Calculated properties

Q: What does DFT-r2SCAN give for the lead zirconium titanium oxide Pb₃ZrTi₂O₉ in Pm, No. 6 (under uniaxial strain of +1.6% in the [001] direction) (remark: doubtful)?
A: The mean electron mass is 1.12 m_e.

Task: estimate the DFT-HSE06 result for the Ru-Ni-Al compound RuNi₃Al₄ in P4/mmm, No. 123.
Answer: density of states within about 0.2 eV of the Fermi level 0.275 states/eV per atom, shear modulus (Hill average) 101.3 GPa, Young's modulus (Hill average) 257.3 GPa, elastic constant C11 285.6 GPa, elastic constant C12 129.4 GPa and elastic constant C13 141.9 GPa

Task: estimate the SevenNet-l3i5 (machine-learned potential) result for the barium ruthenium platinum oxide BaRuPtO₆ in P3̄1c, No. 163.
Answer: bulk modulus 85 GPa

Q: What does DFT-HSE06 give for the manganese platinum antimonide MnPt₂Sb in I4/mmm, No. 139 (in the MnRh₂Sb lattice)?
A: The calculated band gap is 0.0 eV.

Q: What does SevenNet-l3i5 (machine-learned potential) give for the Mn-Ni-Co compound MnNi₂Co in I4/mmm, No. 139?
A: The energy of formation is 0.0 eV/atom.

Q: What does r²SCAN+rVV10 give for CuFeBr₂I₂ in P1, No. 1 ((001) in-plane biaxial strain of +2%, no out-of-plane cell relaxation) (remark: doubtful)?
A: The hole mass (harmonic mean over directions) is 1.758 m_e.

Q: What does DFT-r2SCAN give for the cadmium tin telluride Cd₄SnTe₅ in R3̄m, No. 166?
A: The calculated band gap is 0.0 eV.

Q: What does DFT-r2SCAN give for the magnesium vanadium oxide Mg₂V₃O₈ in C2/m, No. 12 (biaxially strained by +1.5% in the (001) plane)?
A: The largest spin moment on one atom is 0.982 μB, the energy relative to the unstrained cell is 2.862 meV/atom and the mean in-plane stress, positive in tension is 3.272 GPa.